a-HfO₂ slab with 6.7 surface OH per nm², reaction [C3H3N2]H* + Hf(NMe2)4 → [C3H3N2]Hf(NMe2)3* + HNMe2 (Hf(NMe2)4 = tetrakis(dimethylamido)hafnium) at a full inhibitor layer of imidazole (bound by imidazole + OH* → C3H3N2* + H2O; 3.3 per nm²), in-plane cell area 1.19 nm² by r2SCAN+rVV10 (remark: one patch of a glass that a learned potential made) → reacting H-N distance at the transition state (shorter of two) 1.14 Å, reacting H-N distance at the transition state (longer of two) 1.49 Å, reacting Hf-N distance at the transition state (shorter of two) 2.21 Å, reacting Hf-N distance at the transition state (longer of two) 3.69 Å